reaction TiCpCl3* → TiCpCl2* + Cl* on Si-terminated C54-TiSi2(111)
functional: r²SCAN+rVV10//rev-vdW-DF2
remark: the same calculation in rev-vdW-DF2 missed its lab check
reaction barrier measured from the adsorbed reactant: 0.43 eV
transition-state level on the energy profile, with the gas-phase reactant as zero: -0.17 eV